First-principles data

Crystal & System & Functional & Remark & Energy of the segregated solute minus that of the solute on a substitutional site in bulk Ru [eV] \\
\hline
Mn impurity at the (10-11) symmetric tilt boundary with [1-210] tilt axis in hexagonal close-packed Ru & on the most open Ru site of the GB, 1 solute/0.66 nm² & r2SCAN meta-GGA & this method missed its lab check & -0.05 \\